First-principles data

r2SCAN+rVV10//rev-vdW-DF2 predicts that the reaction of adsorbed SiCl with adsorbed H to give adsorbed HCl and adsorbed Si on the Si-terminated (112) surface of tetragonal MoSi2 (remark: not checked against measurements; the surface itself rearranges) has a reaction energy (each species adsorbed separately) of 1.39 eV.
rev-vdW-DF2//r2SCAN+rVV10 gives the reaction Ti(NMe2)4 → C8H23N4Ti* + H* (by C-H scission; Ti(NMe2)4 = tetrakis(dimethylamido)titanium) on bare Mo(110) (1.12 nm² cell) (remark: not checked against measurements) a reaction energy (from the separated reactants to the adsorbed products, with the surface annealed) of -3.98 eV.
RPBE//rev-vdW-DF2 gives the reaction CCHCHCHCCHCHC* → CCHCHCHC* + CHCHC* on Rh(111) precovered with 3.0 I per nm² (1.01 nm² cell) (remark: not checked against measurements) a reaction energy (each species adsorbed separately) of -0.72 eV.
RPBE//rev-vdW-DF2 gives the reaction Ti(NH2)I2* → Ti(NH2)I* + I* on N/Ti-terminated TiN(100) (remark: this method puts whole depositions too far uphill) a reaction energy (each species adsorbed separately) of 0.46 eV.
RPBE//rev-vdW-DF2 gives the reaction acac* + HCOOH* → Hacac* + HCOO* on Co(0001) (Hacac: acetylacetone (enol), acac: acetylacetonate) (remark: not checked against measurements) a reaction energy (each species adsorbed separately) of -0.01 eV.
rev-vdW-DF2//r2SCAN+rVV10 predicts that the reaction O-H* + MoCp2H2 → O-MoH2(C5H5)* + CpH (MoCp2H2 = bis(cyclopentadienyl)dihydridomolybdenum) at a full inhibitor layer of acetic acid (bound by AcOH + OH* → C2H3O2* + H2O; 5.4 per nm²), less one molecule per cell, on amorphous Al2O3 surface bearing 7.2 OH groups per nm² (slab cell with a surface area of 1.11 nm²) (remark: not checked against measurements; one patch of a glass that a learned potential made; the reference layer relaxed to a lower form; the slab has a lower form) has a reaction energy (from the separated reactants to the adsorbed products) of 2.37 eV.
r2SCAN+rVV10 predicts that the etch step (*O)Si(OH)3 + H2O(g) + NH3(g) → *OH + NH3(g) + Si(OH)4(g) (H2O breaking the last Si-O back bond, with NH3 as the proton's relay; once the site has reacted with 1 H2O) on low-quartz SiO2 (0001) surface covered with geminal silanols at 9.7 OH groups per nm² (1.44 nm² slab model) (remark: not checked against measurements; other bonds change too) has a reaction energy (from the separated reactants to the separated products) of 0.90 eV, a reaction energy (from the separated reactants to the adsorbed products, before desorption) of -0.79 eV and a desorption energy of both gaseous products of 1.69 eV.
RPBE//r2SCAN+rVV10 predicts that the reaction PhPO3H2 → C6H6O3P* + H* (by O-H scission; PhPO3H2 = phenylphosphonic acid) on clean W(110) (slab cell with a surface area of 1.13 nm²) (remark: not checked against measurements) has a reaction energy (from the separated reactants to the adsorbed products, with the surface annealed) of -3.17 eV.
optB88-vdW//rev-vdW-DF2 predicts that the dissociation of adsorbed CH2C(CH2)N into adsorbed CH2CN and CH2 on the Si-terminated NiSi2(111) surface (remark: not checked against measurements) has a reaction energy (each species adsorbed separately) of 1.20 eV.
HSE06-D3(BJ)//r2SCAN+rVV10 gives the reaction aniline → NHPh* + H* (by N-H scission) on amorphous WO3 with 4.1 OH per nm² (a model of tungsten's native oxide) (1.46 nm² cell) (remark: not checked against measurements; one patch of a glass that a learned potential made) a reaction energy (from the separated reactants to the adsorbed products) of -0.52 eV.
optB88-vdW//rev-vdW-DF2 gives the reaction RuO3(OH)* + H* → RuO3* + H2O* on Ru(10-11) (remark: this method puts whole depositions too far uphill; a bond is so stretched that an adsorbate may be little more than its pieces) a reaction energy (each species adsorbed separately) of 0.69 eV.
rev-vdW-DF2 predicts that the reaction Sc(acac)* → Sc(CH3C(O)CHC(CH2)O)* + H* on Al/Sc-terminated Al3Sc(111) (acac: acetylacetonate) (remark: this method puts whole depositions too far uphill) has a reaction energy (each species adsorbed separately) of -0.04 eV.
r2SCAN+rVV10//rev-vdW-DF2 gives MoOI(ads) → MoO(ads) + I(ads) on Si-terminated Mo3Si(110) (remark: this method puts whole depositions too far uphill) a reaction energy (each species adsorbed separately) of 0.69 eV.
RPBE//rev-vdW-DF2 gives the reaction Co(CH3)Cl* → CoCl* + CH3* on Al/Co-terminated CoAl(110) (remark: this method puts whole depositions too far uphill; the program warned about an electronic state) a reaction energy (each species adsorbed separately) of -0.79 eV.
rev-vdW-DF2 gives AlH3F(ads) → AlH3(ads) + F(ads) on Al-terminated RuAl(100) (remark: this method puts whole depositions too far uphill) a reaction energy (each species adsorbed separately) of 0.55 eV.
RPBE//rev-vdW-DF2 predicts that the surface reaction Ir(CH2CHCH2)3* + O* ⟶ Ir(CH2CHCH2)2(CH2CHCH)* + OH* on the Ir(211) slab (remark: this method puts whole depositions too far uphill) has a reaction energy (each species adsorbed separately) of -0.36 eV.